Crystal, Case, Functional, Remark, Result
a-HfO2 with a surface OH coverage of 6.7 per nm², "reaction O-[C3H7Cl2Si]* + Hf(NMe2)4 → O-Hf(NMe2)3* + [C3H7Cl2Si]NMe2* (Hf(NMe2)4 = tetrakis(dimethylamido)hafnium) at a full inhibitor layer of trichloro(propyl)silane (bound by Si(nPr)Cl3 + H* → SiC3H7Cl2* + HCl; 2.5 per nm²), supercell area 1.19 nm², p_gas = 10 Pa", transition-state theory on HSE06-D3(BJ)//r2SCAN+rVV10, not checked against measurements; one patch of a glass that a learned potential made; other bonds change too; with estimated vibrations, "log10 of the net rate per site in s⁻¹ at 150 °C, ignoring competing reactions -30.8; log10 of the net rate per site in s⁻¹ at 250 °C, ignoring competing reactions -26.2; log10 of the net rate per site in s⁻¹ at 350 °C, ignoring competing reactions -23.0"
Lu-doped wurtzite AlN with Lu on 16.7% of cation sites, "(0001) film, in-plane biaxial strain +3%, a single quasi-random Al40Lu8N48 configuration", LDA, not checked against measurements, unit-cell parameter a 3.284 angstrom; c lattice parameter 4.855 angstrom